[DFT-PBEsol] Cl5Fr2MoO (space group I4mm, No. 107), (100) face, 10.9 Å film: ionization energy = 5.2 eV
[DFT (LDA)] cadmium tin selenide CdSn4Se5 (space group I4/m, No. 87), (100) face, 9.3 Å film: ionization energy = 4.6 eV